BEEF-vdW predicts that Pb substituting for Ga (next to 2 Ga, 3 Hf and 4 Zr) in HfZrGa2 [Cc] (1 in 16) (remark: doubtful: it includes the strain energy of another functional's geometry) has a substitution energy of 1.65 eV.
DFT (r2SCAN) gives P substituting for Se in Cd2HgSeTe2 [Cmc21] (1 in 6) a substitution energy of 1.63 eV.
SCAN+rVV10 predicts that Cr substituting for V in tetragonal scheelite BiVO4 [I41/a] (1 in 4) (remark: doubtful: it includes the strain energy of another functional's geometry) has a substitution energy of 2.98 eV.
hybrid DFT (HSE06) gives Au(Ag) (site 2 of 3) in hexagonal intermetallic PtAg5 [No. 187] (1 out of 20) a substitution energy of -0.17 eV.